Formula & System & Theory & Remark & Ionization potential (IP) [eV] \\
\hline
InGaSe3 & sheet, +1% uniaxial strain in its plane, at right angles to a shortest lattice vector & DFT (PBEsol) & doubtful & 6.07 \\
Cu2WS2Se2 & sheet, +0.8% biaxial strain in its plane & DFT-LDA & doubtful & 5.80 \\